Calculated properties

r²SCAN+rVV10 predicts that HfSi3C4 (P-43m, No. 215) (ordered, space group Imm2, 50% unlike pairs) has a hole mass (harmonic mean over directions) of 0.779 m_e, a median energy of the optical transitions of 5.782 eV and an energy relative to the Amm2 order of -1.229 meV/atom.
PBEsol+D3(BJ) predicts that elemental nitrogen (N) (C2/m, No. 12) (under 1.5 GPa pressure) (remark: doubtful) has a hole mass (harmonic mean over directions) of 3.469 m_e.
r²SCAN+D3(BJ) predicts that C6H8N10O10 (P-1) (at 6 GPa) (remark: doubtful) has a hole mass (harmonic mean over directions) of 2.103 m_e.
DFT (PBEsol) predicts that Ti2P2O9 (P21/c) (-0.8% uniaxial strain along [010]) (remark: doubtful) has a hole mass (harmonic mean over directions) of 8.186 m_e.
rev-vdW-DF2 predicts that C11H24Cl6Ga2Te2 (P-1, No. 2) (under 1 GPa pressure) has a hole mass (harmonic mean over directions) of 6.425 m_e.
DFT-LDA predicts that C12H8AgN5O3 (C2, No. 5) (under 3 GPa pressure) has a hole mass (harmonic mean over directions) of 3.226 m_e.
DFT (PBEsol) gives InGaSSe (Pmn21) (remark: doubtful: it relaxed to a cell whose proportions differ from the given one's by over 8%) a hole mass (harmonic mean over directions) of 0.397 m_e.
LAK predicts that GaScBr6 (Fm-3m, No. 225) (in the YGaBr6 lattice) (remark: doubtful) has a hole mass (harmonic mean over directions) of 1.219 m_e.
AM05 predicts that CdPb4Se5 (I4/mmm, No. 139) (remark: doubtful: the gap is so narrow that the bands may be inverted) has a hole mass (harmonic mean over directions) of 0.210 m_e.
PBEsol+D3 predicts that copper(I) dicyanamide (CuC2N3) (Cmcm, No. 63) (strained +3.6% in shear between [001] and [100]) (remark: doubtful) has a hole mass (harmonic mean over directions) of 1.081 m_e.
r²SCAN+D3(BJ) predicts that C7H9NO2S (P1, No. 1) (remark: doubtful) has a hole mass (harmonic mean over directions) of 4.088 m_e.
HISS gives C6H4N2O4 (P2_1/c, No. 14) (under 4.5 GPa pressure) (remark: doubtful) a hole mass (harmonic mean over directions) of 2.031 m_e.
DFT (PBEsol) predicts that KNaPH (P3m1) (+3% uniaxial strain along [11-20]) has a hole mass (harmonic mean over directions) of 1.127 m_e, an energy relative to the unstrained cell of 2.053 meV/atom and a uniaxial stress, positive in tension of 1.142 GPa.
TASK gives Ca3SO6 (R-3, No. 148) (in the Ca3SeO6 lattice) (remark: doubtful) a hole mass (harmonic mean over directions) of 2.725 m_e.
LAK gives BAl3As2P2 (Pm, No. 6) a hole mass (harmonic mean over directions) of 0.431 m_e.
r²SCAN+rVV10 predicts that FeCuBr2I2 (P1, No. 1) (+2% (010) biaxial strain) (remark: doubtful: it relaxed to a cell whose proportions differ from the given one's by over 8%) has a hole mass (harmonic mean over directions) of 1.496 m_e, a largest spin moment on one atom of 3.720 μB, an energy relative to the unstrained cell of 2.103 meV/atom and a mean in-plane stress, positive in tension of 0.521 GPa.
hybrid DFT (HSE06) predicts that silicon(IV) selenide (SiSe2) (C222_1, No. 20) (remark: doubtful) has a hole mass (harmonic mean over directions) of 2.525 m_e.
mBEEF predicts that TiCdK2O4 (I-4, No. 82) (remark: doubtful) has a hole mass (harmonic mean over directions) of 6.394 m_e.
DFT-LDA predicts that BiCdAsO5 (P-1, No. 2) (remark: doubtful) has a hole mass (harmonic mean over directions) of 2.658 m_e.
DFT-LDA predicts that GaZnAgS3 (Cm, No. 8) (+1% (001) biaxial strain) (remark: doubtful) has a hole mass (harmonic mean over directions) of 1.162 m_e.
SCAN gives Zr2SnBaO6 (Amm2, No. 38) a hole mass (harmonic mean over directions) of 2.743 m_e.
TASK predicts that BaSrGe2Se4 (P2/m) (remark: doubtful) has a hole mass (harmonic mean over directions) of 0.585 m_e.
r²SCAN+SOC predicts that WTiNa2N4 (I-4, No. 82) (remark: doubtful) has a hole mass (harmonic mean over directions) of 1.716 m_e.
MS-PBEl gives Cs2H2Te (C2/c, No. 15) (remark: doubtful) a hole mass (harmonic mean over directions) of 2.858 m_e.